Computed values

When Cs2Cu2SnTe4 [No. 21] is calculated with B1WC (remark: doubtful: the result may have an error that comes from the set-up or the analysis), the median energy of the optical transitions is 4.527 eV.